DFT results

When one impact of a neutral 14.3 eV Xe atom on uncovered Pt(111) substrate (incident at 45° from the normal, on a line that passes 1.17 Å from Pt at the top and 1.94 Å from Pt at the top, slab at 0 K, at the moment of the greatest force on the projectile) is calculated with PBEsol on r2SCAN geometries (remark: not checked against measurements; one trajectory, not a mean), the potential energy U, with U = 0 for the slab at rest and the projectile infinitely far away is 5.29 eV.
When one impact of a neutral 25 eV Ar atom on initially bare Si(100), with buckled dimers (p(2×2)), after adding 13.5 F per nm² (incident along the normal, on a line that passes 0.72 Å from F 1.0 Å above the top and 1.81 Å from Si 0.2 Å below the top, slab at 0 K, at the moment of the greatest force on the projectile) is calculated with r2SCAN meta-GGA (remark: not checked against measurements; one trajectory, not a mean), the potential energy U, with U = 0 for the slab at rest and the projectile infinitely far away is 8.69 eV.
When one impact of a neutral 8 eV He atom on uncovered W(100) substrate (incident along the normal, on a line that passes 0.70 Å from W at the top and 1.57 Å from W 1.5 Å below the top, slab at 0 K, at the moment of the greatest force on the projectile) is calculated with PBEsol on r2SCAN geometries (remark: not checked against measurements; one trajectory, not a mean), the potential energy U, with U = 0 for the slab at rest and the projectile infinitely far away is 5.68 eV.